## wurtzite BeO (space group P63mc), F on O's site next to interstitial H, charge -2
r²SCAN results
remark: such values missed their lab check, which had only other elements; functionals differ on Be's initial-state shifts
initial-state Be 1s core-level binding-energy shift relative to the perfect crystal, averaged over 2 atoms 3.2 Å from the defect center: -1.21 eV